Simulation summary

| Formula | Case | Method | Remark | Result |
|---|---|---|---|---|
| a-InGaZnO (In:Ga:Zn = 2:1:3) | O atom (bonded to 4 Zn; 3.02 Å from the defect) at an O vacancy holding one H (charge +1; as H on metal; the missing O was bonded to 1 In, 1 Ga and 2 Zn; nearest metals Zn at 1.8 Å, Zn at 1.9 Å, In at 2.2 Å, Ga at 2.3 Å and Zn at 3.4 Å) | r2SCAN | such values missed their lab check; a learned potential made the glass | C_Q (e²qQ/h) of ¹⁷O -2.40 MHz; asymmetry ηQ of the quadrupole coupling tensor 0.43 |
| a-In-Zn-O (cation ratio In:Zn = 2:1) | O atom (bonded to 2 In and 2 Zn; 2.46 Å from the defect) at interstitial H (charge -1; as H on metal; nearest metals In at 1.8 Å, In at 2.1 Å, In at 2.4 Å, Zn at 3.0 Å and Zn at 3.1 Å) | LAK on r²SCAN geometries | such values missed their lab check; a learned potential made the glass; usually not the lowest form at this charge | C_Q (e²qQ/h) of ¹⁷O -1.77 MHz |
| a-InGaZnO (In:Ga:Zn = 2:1:2) | O atom (bonded to 3 In and 1 Zn; 3.46 Å from the defect) at interstitial H (charge -1; as a hydroxyl; nearest metals Zn at 2.4 Å, Zn at 2.5 Å, In at 2.7 Å, In at 2.9 Å and In at 3.0 Å) | LAK on r²SCAN geometries | such values missed their lab check; a learned potential made the glass; it may ionize in a larger cell; metals trap two of the electrons, and in HSE06 such forms are almost never as stable as charge +1; includes a lasting rearrangement of the glass; the sign means little, as η is near 1 | C_Q (e²qQ/h) of ¹⁷O -2.57 MHz |
| a-In-Ga-O (cation ratio In:Ga = 1:2) | O atom (bonded to 2 In and 1 Ga; 3.58 Å from the defect) at interstitial H (charge -1; as a hydroxyl; nearest metals Ga at 2.4 Å, Ga at 2.6 Å, In at 2.6 Å, Ga at 2.7 Å and In at 3.0 Å) | LAK on r²SCAN geometries | such values missed their lab check; a learned potential made the glass; metals trap two of the electrons, and in HSE06 such forms are almost never as stable as charge +1 | C_Q (e²qQ/h) of ¹⁷O 2.59 MHz |